DFT-r2SCAN run on Li₂RhIn₂ in R3̄m, rhombohedral finished: formation energy = -0.5 eV atom⁻¹